{"compound": "Ba2BiAlS5 (barium bismuth aluminum sulfide)", "space_group": "Pnma, No. 62", "method": "r²SCAN+rVV10", "mean electron mass [m_e]": 0.91}
{"compound": "LaMo(PO4)2", "space_group": "P-3m1, No. 164", "method": "r²SCAN+U", "density [g/cm³]": 4.35}
{"compound": "Co-Ni compound CoNi", "space_group": "I41/amd, No. 141", "method": "DFT-r2SCAN", "mean Bader basin volume (Co) [Å³]": 10.5, "mean Bader basin volume (Ni) [Å³]": 10.8}
{"compound": "Sc-Co-Cu-Al compound Sc4CoCu2Al", "space_group": "R-3m, No. 166", "method": "DFT-r2SCAN", "absorption of a small sphere in water (400 to 700 nm) [μm²/μm³]": 18, "absorption of a small sphere in water (700 to 1350 nm) [μm²/μm³]": 8.4}
{"compound": "Cs6TiS4", "space_group": "P63mc", "method": "r²SCAN+rVV10 shifted to the HSE06 gap", "theoretical onset above band gap [eV]": 0.00, "onset of direct absorption at 10 per μm [eV]": 0.79, "direct absorption at 589 nm [per μm]": 6.1, "efficiency of an ideal solar cell 0.5 μm thick by direct absorption [%]": 24.6}
{"compound": "La2Ir", "space_group": "Pnma", "method": "DFT-r2SCAN", "volume [Å³/atom]": 33.8}
{"compound": "Sr2GdCu2RuO8", "space_group": "P4/mbm", "method": "r²SCAN+U", "field gradient Vzz (Ru) [×10²¹ V/m²]": -14.5, "field gradient's asymmetry (Ru)": 0.00, "quadrupole coupling size (Ru) [MHz]": 161, "highest NQR line (Ru) [MHz]": 48.3}
{"compound": "Sr2YbCu2O4Cl2", "space_group": "I4/mmm, No. 139", "method": "DFT-r2SCAN", "volume [Å³/atom]": 15.4}